Simulation summary

At the r2SCAN (VASP) level, Nb on Al's site at the antiphase boundary on (111) in Al3Sc (space group Pm-3m) (with a shift of 1/2[1-10], relative to its site in the bulk) (remark: not checked against measurements) shows a site energy ΔE with a coordination shell of 8 Al and 4 Sc, 1.1 Å from the central plane of the planar defect of -0.164 eV, a site energy ΔE with a coordination shell of 9 Al and 3 Sc, 1.1 Å from the central plane of the planar defect of -1.470 eV, a site energy ΔE with a coordination shell of 4 Sc and 8 Al, 3.5 Å from the central plane of the planar defect of 0.122 eV and a site energy ΔE with a coordination shell of 4 Sc and 8 Al, 10.6 Å from the central plane of the planar defect of 0.012 eV.